the reaction H2* → 2 H* on Ir(211) precovered with 2.2 hfac per nm², 1.82 nm² cell, hfac: hexafluoroacetylacetonate by rev-vdW-DF2 (remark: this method missed its lab check on clean surfaces' barriers; it may split as it lands; the saddle is mainly another motion than the bond's breaking) → ETS − EIS, with the adsorbed reactant as initial state 0.06 eV